PBEsol run on hydroxylated hexagonal La2O3(0001) at a coverage of 10.0 OH per nm², band of the Hf-O stretch of OH bonded to Hf and two La (mixed with the skeletal bend at La bonded to eight O; one mode per cell) at the reacting site before the step O-HfCl3* + H2O → O-HfCl2(OH)* + HCl (earlier: HfCl4 binds at O-H and loses Cl as HCl), 1.2 nm² supercell (remark: not checked against measurements; one of several forms of this termination; rough, from few k-points) finished: absolute IR intensity A per cell (E ∥ surface, both directions summed) = 120 km/mol
r2SCAN+rVV10//rev-vdW-DF2 run on Ti(CH3)Cl2* → Ti(CH3)Cl* + Cl* on the Si/Ti-terminated C54-TiSi2(131) surface (lattice parameters a < b < c) (remark: the same calculation in rev-vdW-DF2 missed its lab check) finished: forward activation barrier from the adsorbed reactant = 0.88 eV
HSE06 on r2SCAN geometries run on amorphous InGaZnO_x (In/Ga/Zn molar ratio 10/1/1), O atom (bonded to 3 In; 3.18 Å from the defect) at an O vacancy (charge +2; the missing O was bonded to 4 In; nearest metals In at 2.2 Å, In at 2.4 Å, In at 2.7 Å, In at 2.8 Å and In at 3.5 Å) (remark: such values missed their lab check; a learned potential made the glass) finished: electric quadrupole coupling constant C_Q of the O-17 nucleus = 5.34 MHz
HSE06 run on O interstitial close to the Ge(001)/HfO2 interface, 1.1 Å into the Ge from interface 1, the upper (001) face of Ge against HfO2, bonded to 2 Ge at charge +2, bonded to 1 Ge + 1 Hf at charge -2 (remark: one site in one model; a metastable level; includes a wider rearrangement of the stack; its rebonding leaves an atom further out short of a bond; not converged with the cell's size; its depth differs with its charge; this method missed its lab check) finished: (-1/-2) charge transition level above the Ge VBM = 0.44 eV, energy from the -1/-2 defect level up to the conduction band minimum of germanium = 0.23 eV, (-1/-2) charge transition level above the VBM of amorphous HfO2 = 2.31 eV, thermodynamic transition level (-1/-2), energy below the conduction band minimum of amorphous HfO2 = 3.24 eV
r2SCAN+rVV10 run on monoclinic ZrO2, space group P21/c, with Sr on 3.12% and Nb on 6.25% of cation sites, no applied stress, one SQS realization with cell contents Zr29Nb2SrO64 finished: one third of the trace of the static dielectric tensor at fixed strain = 21.0, lowest principal static dielectric constant at constant strain = 16.7, middle principal static relative permittivity at fixed strain = 22.3, largest principal static εr at constant strain = 24.0
r2SCAN run on silicon nitride (Si3N4) (#159), α-Si3N4 structure type, shear on the (0001) plane along [11-20], all other stress components relaxed (remark: the indices depend on the axes' setting, which may be turned 180° about c from the usual one) finished: energy increase ΔE relative to the unsheared crystal at 21% shear strain = 199.7 meV per atom, energy increase ΔE relative to the unsheared crystal at 24.5% shear strain = 273.4 meV per atom, energy increase ΔE relative to the unsheared crystal at 28% shear strain = 359.7 meV per atom, energy increase ΔE relative to the unsheared crystal at 31.5% shear strain = 458.5 meV per atom, energy increase ΔE relative to the unsheared crystal at 35% shear strain = 569.7 meV per atom, energy increase ΔE relative to the unsheared crystal at 36.8% shear strain = 630.4 meV per atom
HSE06 on r2SCAN geometries run on amorphous indium gallium oxide with an atomic In:Ga ratio of 1:2, Ga atom (bonded to 4 O; 3.09 Å from the defect) at an O vacancy with one H 2.3 Å away (charge -1; as H on metal; the missing O was bonded to 1 In and 3 Ga; the metals nearest to the vacant site are Ga at 1.6 Å, Ga at 1.7 Å, Ga at 2.3 Å, In at 2.7 Å and Ga at 3.3 Å) (remark: such values missed their lab check; a learned potential made the glass; metals trap two of the electrons, and in HSE06 such forms are almost never as stable as charge +1) finished: ⁷¹Ga C_Q = 14.9 MHz
DD-PBE0 on HSE06 geometries run on gallium nitride (GaN), Mn atom occupying a Ga lattice site complexed with a missing Ga atom, charge -2, spin 3/2, about Cs symmetry, nucleus: Ga with 4 N at 1.94 to 1.96 Å, 3.21 Å from the atom with the most spin, mean of 2 alike (remark: may be spin-contaminated) finished: ⁶⁹Ga nuclear quadrupole coupling eQV_zz/h = 4.71 MHz, spin density integrated over the atom's Voronoi cell = 0.003 electrons
HSE06 ΔSCF run on amorphous SiO2/amorphous InGaZnO4 heterostructure, O atom (bonded to 2 Ga at 1.81 to 1.82 Å with an angle of 151°; 1.9 Å from the defect's centre; 3.9 Å into the amorphous InGaZnO4 from the interface) at a Ga vacancy with added 2 H (charge -1; 2.4 Å into the amorphous InGaZnO4 from the interface) in a stack (remark: atoms' shifts narrowly missed their lab check; one small model of the interface; includes a wider rearrangement of the stack; atoms move off their sites) finished: O 1s CLS vs. the same atom with the defect absent = -1.07 eV
ωB97X-D3(BJ) run on the gas-phase ligand exchange Rh(EtCp)(chd) + AlCl3 → Rh(chd)Cl + Al(EtCp)Cl2, chd: 1,3-cyclohexadiene finished: Rh–Cl internuclear separation for the new bond in the first-listed product = 2.25 Å, Mayer bond order (MBO) of the newly formed Rh–Cl bond in the first product = 0.84, Hirshfeld atomic charge of rhodium in product 1 = 0.31 e, new Al–C bond length in the second product = 2.18 Å, Mayer bond order (MBO) of the newly formed Al–C bond in the second product = 2.16, Hirshfeld partial charge q(Al) in the second product = 0.45 e
scalar-relativistic Hartree-Fock run on isolated system of two neutral lutetium atoms, ΔE = E_pair − ΣE_atom, lowest electronic state identified (remark: not checked against measurements) finished: V(r = 0.9 Å) = 429.3 eV, V(r = 1 Å) = 258.8 eV, V(r = 1.1 Å) = 161.1 eV, V(r = 1.2 Å) = 103.3 eV, V(r = 1.3 Å) = 67.89 eV, V(r = 1.4 Å) = 45.61 eV
HSE06 + one-dimensional multiphonon theory run on Cu2O (Pn-3m), interstitial H, net spin 0 μB at charge +1 and 1 μB at charge 0, in a metastable form at charge 0 (remark: one vibration describes it poorly; such values missed their lab check badly, and real capture can be far faster) finished: hole-capture cross section of the 0 charge state at 300 K, direct multiphonon process = 1.1e-23 cm², hole-capture cross section of the 0 charge state at 150 K, direct multiphonon process = 1.4e-24 cm², hole-capture cross section of the 0 charge state at 450 K, direct multiphonon process = 6.6e-23 cm², nonradiative hole capture coefficient at 300 K, direct multiphonon emission, for a centre initially in charge state 0 = 9.2e-17 cm³/s, activation energy of the hole capture cross section near 300 K for charge state 0 = 0.10 eV